Simulation summary

We ran DD-r2SCAN on an oxygen vacancy paired with an aluminum dopant on a gallium site in InGaZnO₄ (#10) (ordered cations, at the O site with nearest neighbours 1 Ga + 3 In (d_avg = 2.15 Å), spin moment 0 μB in the +2 charge state and 1 μB in the +1 charge state) (remark: one charge is never the lowest (negative U); the pair isn't bound at some charges; from an extrapolated curve; such barriers missed their lab check, and real ones can be far lower) and found that its Eb,n (classical, CC diagram, q = +2 before capture) is 0.02 eV, its nonradiative electron capture barrier in the Marcus approximation, charge state +2 before capture is 0.04 eV and its hole capture barrier from Marcus theory (initial charge state +1) is 1.59 eV.

When S on O's site next to a vacancy of O in α-quartz SiO2 (P3221) (net spin 1 μB at charge -1 and 0 μB at charge -2, in a metastable form at charge -1) is calculated with DD-r2SCAN (remark: the same atoms are lower as another defect; it has rearranged away from the named sites; one vibration describes it poorly; the carrier changes its orbital on the way; such barriers missed their lab check, and real ones can be far lower), the Eb,n (classical, CC diagram, q = -1 before capture) is 0.30 eV and the nonradiative electron capture barrier in the Marcus approximation, charge state -1 before capture is 0.14 eV.

When a sulfur dopant on a silicon site in 4H-SiC (at the k site of the Si sublattice, magnetization 0 μB (charge state 0) and 1 μB (charge state -1), metastable geometry in charge state 0) is calculated with DD-r2SCAN (remark: from an extrapolated curve; such barriers missed their lab check, and real ones can be far lower), the Eb,n (classical, CC diagram, q = 0 before capture) is 0.00 eV.

We ran HISS on an osmium dopant on a hafnium site in monoclinic HfO₂ (total spin moment of 2 μB in the 0 charge state and 1 μB in the -1 charge state) (remark: such barriers missed their lab check, and real ones can be far lower) and found that its Eb,n (classical, CC diagram, q = 0 before capture) is 0.71 eV and its nonradiative electron capture barrier in the Marcus approximation, charge state 0 before capture is 0.67 eV.

When a niobium dopant on a gallium site in hexagonal GaN (total spin moment of 0 μB in the +2 charge state and 1 μB in the +1 charge state) is calculated with DD-r2SCAN (remark: from an extrapolated curve; such barriers missed their lab check, and real ones can be far lower), the Eb,n (classical, CC diagram, q = +2 before capture) is 0.09 eV.

We ran HISS on a gallium dopant on a hafnium site in ordered Hf₀.₅Zr₀.₅O₂ (#7) (total spin moment of 1 μB in the 0 charge state and 0 μB in the -1 charge state) (remark: the same atoms are lower as another defect; the host also self-traps holes; such barriers missed their lab check, and real ones can be far lower) and found that its hole capture barrier Eb (classical, CCD, initial charge state q = -1) is 0.00 eV and its hole capture barrier from Marcus theory (initial charge state -1) is 0.00 eV.

When Bi on In's site in bixbyite In2O3 (Ia-3) (on the In site with 6 O neighbours at a mean 2.19 Å, net spin 0 μB at charge +2 and 1 μB at charge +1, in a metastable form at charge +2) is calculated with HSE (remark: the host also self-traps holes; such barriers missed their lab check, and real ones can be far lower), the hole capture barrier Eb (classical, CCD, initial charge state q = +1) is 0.15 eV.

When N on O's site in β-Ga2O3 (C2/m) (on the O site with 3 Ga neighbours at a mean 1.87 Å, net spin 0 μB at charge +1 and 1 μB at charge 0) is calculated with DD-r2SCAN (remark: a lower electronic state was found; the host also self-traps holes; such barriers missed their lab check, and real ones can be far lower), the hole capture barrier Eb (classical, CCD, initial charge state q = 0) is 0.05 eV.

When Co on Zr's site in monoclinic ZrO2 (P21/c) (net spin 5 μB at charge 0 and 4 μB at charge -1) is calculated with HSE (remark: the host also self-traps holes; from an extrapolated curve; such barriers missed their lab check, and real ones can be far lower), the hole capture barrier Eb (classical, CCD, initial charge state q = -1) is 0.01 eV and the hole capture barrier from Marcus theory (initial charge state -1) is 0.02 eV.

When an aluminum vacancy paired with a beryllium dopant on an aluminum site in w-AlN (total spin moment of 0 μB in the 0 charge state and 1 μB in the -1 charge state) is calculated with DD-r2SCAN (remark: the spin is unsure; may be a broken-symmetry spin state; from an extrapolated curve; such barriers missed their lab check, and real ones can be far lower), the hole capture barrier Eb (classical, CCD, initial charge state q = -1) is 0.55 eV.

When indium on a lattice site paired with gold on a lattice site in Si-I (total spin moment of 1 μB in the +1 charge state and 2 μB in the 0 charge state) is calculated with HSE (remark: the spin is unsure; from an extrapolated curve; such barriers missed their lab check, and real ones can be far lower), the hole capture barrier Eb (classical, CCD, initial charge state q = 0) is 0.15 eV.

We ran r²SCAN on a phosphorus dopant on an aluminum site in α-Al₂O₃ (#167) (total spin moment of 1 μB in the -1 charge state and 0 μB in the -2 charge state) (remark: such barriers missed their lab check, and real ones can be far lower) and found that its Eb,n (classical, CC diagram, q = -1 before capture) is 0.00 eV, its nonradiative electron capture barrier in the Marcus approximation, charge state -1 before capture is 0.00 eV and its hole capture barrier from Marcus theory (initial charge state -2) is 1.99 eV.

We ran HSE on a carbon interstitial defect in beta-Si₃N₄ (total spin moment of 0 μB in the +2 charge state and 1 μB in the +1 charge state) (remark: such barriers missed their lab check, and real ones can be far lower) and found that its hole capture barrier Eb (classical, CCD, initial charge state q = +1) is 0.01 eV and its hole capture barrier from Marcus theory (initial charge state +1) is 0.03 eV.

When a platinum dopant on a gallium site in zinc-blende GaAs (total spin moment of 0 μB in the -1 charge state and 1 μB in the -2 charge state) is calculated with HSE (remark: the spin is unsure; a lower electronic state was found; the carrier changes its orbital on the way; such barriers missed their lab check, and real ones can be far lower), the Eb,n (classical, CC diagram, q = -1 before capture) is 0.00 eV and the nonradiative electron capture barrier in the Marcus approximation, charge state -1 before capture is 0.00 eV.

When silver on a lattice site in Ge-I (total spin moment of 1 μB in the -2 charge state and 0 μB in the -3 charge state) is calculated with HISS (remark: from an extrapolated curve; such barriers missed their lab check, and real ones can be far lower), the hole capture barrier Eb (classical, CCD, initial charge state q = -3) is 1.64 eV.